Computed values

Q: What does MACE-MPA-0 (machine-learned potential) give for a neutral Si-on-Ge antisite (site 3 of 5) in SiGe (Cm) (30-atom cell, Si-rich)?
A: The defect formation energy is 0.04 eV.